{"compound": "rhombohedral F₆PbSi", "space_group": "R3̄, #148", "method": "DFT (PBEsol)", "remark": "doubtful: it includes the strain energy of another functional's geometry", "E_f [eV/atom]": -2.8}
{"compound": "SrCaHf2O6", "space_group": "P4/mmm", "method": "DFT (LDA)", "calculated band gap [eV]": 3.6}